Computed values

According to DFT-HSE06, K2BeGeCl6 [R3] (remark: without LO-TO splitting) has a maximum zone-center phonon frequency (no LO-TO splitting) of 729 cm-1.

At the PET-OMat-S (machine-learned potential) level, ScNi2Al [P4/mmm] (remark: without LO-TO splitting) shows a maximum zone-center phonon frequency (no LO-TO splitting) of 320 cm-1.

At the optB88-vdW level, 4H hexagonal Ag (remark: without LO-TO splitting) shows a maximum zone-center phonon frequency (no LO-TO splitting) of 182 cm-1.

According to MACE-MPA-0 (machine-learned potential), ZrInAl2 [I-4m2] (remark: without LO-TO splitting) has a maximum zone-center phonon frequency (no LO-TO splitting) of 306 cm-1.

According to SevenNet-0 (machine-learned potential), TaVIr6Al4 [I4/mmm] (remark: without LO-TO splitting) has a maximum zone-center phonon frequency (no LO-TO splitting) of 383 cm-1.

According to r2SCAN+D3(BJ), NbTe2Br2 [P-1] (remark: without LO-TO splitting) has a maximum zone-center phonon frequency (no LO-TO splitting) of 267 cm-1.

According to PET-OMat-S (machine-learned potential), YZrNi4Al2 intermetallic [P-6m2, #187] (remark: without LO-TO splitting) has a maximum zone-center phonon frequency (no LO-TO splitting) of 340 cm-1.

According to DFT-PBEsol, the calcium zinc germanide CaZnGe [P63mc, #186] (at 0.5 GPa) (remark: without LO-TO splitting) has a maximum zone-center phonon frequency (no LO-TO splitting) of 245 cm-1.